crystal, symmetry, system, functional, remark, result
lonsdaleite silicon, -, "+2.4% uniaxial strain along [11-20], other dimensions held", PBEsol, -, strain-induced change in total energy 6.334 meV/atom; uniaxial stress (tension positive) 4.216 GPa
GaN (gallium nitride), -, -3% uniaxial strain along [0001], PET-OMAD-S (machine-learned potential), -, strain-induced change in total energy 10.82 meV/atom; uniaxial stress (tension positive) -10.01 GPa
2H-SiC, P63mc, -2.4% uniaxial strain along [0001], LDA, -, strain-induced change in total energy 10.59 meV/atom; uniaxial stress (tension positive) -14.11 GPa
BeZnS₂, "P4̄m2, no. 115", "-3.6% uniaxial strain along [100], other dimensions held", PET-OMAD-S (machine-learned potential), -, strain-induced change in total energy 10.75 meV/atom; uniaxial stress (tension positive) -5.925 GPa
quartz (silica), "P3₁21, no. 152", +0.5% biaxial strain in the (0001) plane, PET-OMat-S+D3(BJ) (machine-learned potential), -, strain-induced change in total energy 0.179 meV/atom; avg. in-plane stress (+ = tension) 0.451 GPa
MgO (magnesium oxide), -, +4.5% shear strain between [001] and [110], PBE+D4, -, strain-induced change in total energy 8.739 meV/atom; shearing stress 6.632 GPa
TiN (titanium nitride), -, +2.4% uniaxial strain along [001], MACE-MPA-0 (machine-learned potential), -, strain-induced change in total energy 7.977 meV/atom; uniaxial stress (tension positive) 10.70 GPa
InGaAlP₃, "P3m1, no. 156", +2.4% uniaxial strain along [0001], GFN1-xTB (tight binding), -, strain-induced change in total energy 4.706 meV/atom; uniaxial stress (tension positive) 2.707 GPa
PtS, P42/mmc, "-4.5% biaxial strain in the (001) plane, other dimensions held", r²SCAN+rVV10, -, strain-induced change in total energy 73.14 meV/atom; avg. in-plane stress (+ = tension) -15.43 GPa
wurtzite BP, P63mc, "+2% biaxial strain in the (0001) plane, other dimensions held", PBEsol, -, strain-induced change in total energy 13.01 meV/atom; avg. in-plane stress (+ = tension) 8.711 GPa
antifluorite Rb2Se, Fm-3m, -0.75% biaxial strain in the (001) plane, SevenNet-0 (machine-learned potential), -, strain-induced change in total energy 0.406 meV/atom; avg. in-plane stress (+ = tension) -0.195 GPa
B3 beryllium telluride, -, +1% uniaxial strain along [111], GFN1-xTB (tight binding), -, strain-induced change in total energy 1.168 meV/atom; uniaxial stress (tension positive) 1.730 GPa
GaAl2N3, I4/mmm, +2% uniaxial strain along [100], revTPSS, -, strain-induced change in total energy 4.837 meV/atom; uniaxial stress (tension positive) 8.922 GPa
TiSiC₂, "R3m, no. 160", "+2% biaxial strain in the (0001) plane, other dimensions held", WC, -, strain-induced change in total energy 12.42 meV/atom; avg. in-plane stress (+ = tension) 8.406 GPa
Ruddlesden-Popper Sr2TiO4, I4/mmm, -1.5% uniaxial strain along [001], PET-MAD-S 1.6 (machine-learned potential), -, strain-induced change in total energy 2.074 meV/atom; uniaxial stress (tension positive) -3.237 GPa
rock-salt barium selenide, -, +2% biaxial strain in the (001) plane, PBE, -, strain-induced change in total energy 7.591 meV/atom; avg. in-plane stress (+ = tension) 1.521 GPa
CuAu-type InGaP₂, -, "+3% biaxial strain in the (001) plane, other dimensions held", PET-OMat-S+D3(BJ) (machine-learned potential), -, strain-induced change in total energy 19.18 meV/atom; avg. in-plane stress (+ = tension) 4.196 GPa
B2 LuAu, "Pm3̄m, no. 221", +1.5% biaxial strain in the (001) plane, PBE+D3(BJ), doubtful, strain-induced change in total energy 4.861 meV/atom
zinc-blende ZnS, "F4̄3m, no. 216", "-3% biaxial strain in the (001) plane, other dimensions held", Stillinger-Weber (force field), -, strain-induced change in total energy 26.56 meV/atom; avg. in-plane stress (+ = tension) -8.876 GPa
AlN (aluminum nitride), -, +2.4% uniaxial strain along [1-100], PBE, -, strain-induced change in total energy 5.745 meV/atom; uniaxial stress (tension positive) 7.492 GPa
chalcopyrite-type LiPN₂, -, +2% uniaxial strain along [100], MACE-MPA-0 (machine-learned potential), -, strain-induced change in total energy 2.184 meV/atom; uniaxial stress (tension positive) 3.761 GPa
BN (boron nitride), "P6̄m2, no. 187", -4.5% biaxial strain in the (0001) plane, optB88-vdW, -, strain-induced change in total energy 137.6 meV/atom; avg. in-plane stress (+ = tension) -60.81 GPa
CsAu, Pm-3m, -0.5% biaxial strain in the (001) plane, rSCAN, -, strain-induced change in total energy 0.167 meV/atom; avg. in-plane stress (+ = tension) -0.116 GPa
Cd₂STe, "P4̄m2, no. 115", -0.75% biaxial strain in the (001) plane, PET-OMat-S (machine-learned potential), -, strain-induced change in total energy 0.507 meV/atom; avg. in-plane stress (+ = tension) -0.352 GPa
Na₂HgO₂, "I4/mmm, no. 139", -4.5% biaxial strain in the (001) plane, PET-OMat-S (machine-learned potential), -, strain-induced change in total energy 19.29 meV/atom; avg. in-plane stress (+ = tension) -4.838 GPa
zinc-blende aluminum phosphide, -, -1% uniaxial strain along [111], RPBE, -, strain-induced change in total energy 0.980 meV/atom; uniaxial stress (tension positive) -1.485 GPa
MgZnO₂, "P4/mmm, no. 123", +3% shear strain between [001] and [100], AM05+U, -, strain-induced change in total energy 3.207 meV/atom; shearing stress 3.706 GPa
LiI, P63mc, +3% shear strain between [11-20] and [0001], PBEsol, -, strain-induced change in total energy 0.380 meV/atom; shearing stress 0.127 GPa
antifluorite magnesium silicide, -, -1.5% biaxial strain in the (001) plane, PBEsol+D3(BJ), -, strain-induced change in total energy 4.439 meV/atom; avg. in-plane stress (+ = tension) -2.363 GPa
δ-Al₃Ni₂, -, +3% uniaxial strain along [0001], r2SCAN, doubtful, strain-induced change in total energy 10.65 meV/atom
BeZnSeTe, "P3m1, no. 156", "-1.5% biaxial strain in the (0001) plane, other dimensions held", PET-OMat-S+D3(BJ) (machine-learned potential), -, strain-induced change in total energy 5.005 meV/atom; avg. in-plane stress (+ = tension) -2.460 GPa
ceria (CeO2), Fm-3m, +0.75% biaxial strain in the (001) plane, PBEsol, -, strain-induced change in total energy 1.566 meV/atom; avg. in-plane stress (+ = tension) 2.936 GPa